According to r2SCAN meta-GGA, a Si dangling bond (backed by one Ge, one O and one Si) with Al in place of the Si near the interface of HfO2/SiO2 on Si0.75Ge0.25(001) strained to Si (d = 0.6 Å into Si0.75Ge0.25, measured from interface 1 (SiO2 on the upper (001) face of Si0.75Ge0.25)) (remark: one site in one model; shallow levels aren't counted) has a stable charge across the gap of Si0.75Ge0.25 of 0.00 e.
According to ωB97M-V/SMD//B3LYP-D4 with no outer waters, the displacement of 3 H2O from [Zr(OH)2(H2O)6]²⁺(aq) by C5H8O2(aq) to form [Zr(C5H7O2)(OH)(H2O)4]²⁺(aq) (ligand, in any protonation state: acetylacetonate) (remark: not checked against measurements, and ωB97M-V/SMD's mean absolute error on binding constants is 8.1 log units) has a log10 of the equilibrium constant at 25 °C of 8.5 and a standard Gibbs energy of reaction at 25 °C of -48.3 kJ/mol.